First-principles data

When a Ga atom (bonded to 5 O; to 4 O without the defect; 2.34 Å from the defect) at an O vacancy holding one H (charge +1; as H on metal; the missing O was bonded to 1 In, 2 Ga and 1 Zn; nearest metals Ga at 1.8 Å, Zn at 2.1 Å, In at 2.3 Å, Ga at 2.3 Å and Ga at 3.4 Å) in amorphous InGaZnO4 is calculated with r2SCAN (remark: such values missed their lab check; a learned potential made the glass), the nuclear quadrupole coupling constant C_Q of ⁷¹Ga is 33.0 MHz and the EFG asymmetry parameter η is 0.45.